First-principles data

| crystal | space group | method | shear modulus [GPa] | modulus of elasticity [GPa] | negative ratio of transverse to axial strain | ρ [g cm⁻³] | bulk modulus under hydrostatic loading [GPa] | A^U |
|---|---|---|---|---|---|---|---|---|
| CaMg5Cu2 | Immm | r2SCAN meta-GGA | 20.5 | 53.1 | 0.30 | 2.78 | 43.4 | 2.1 |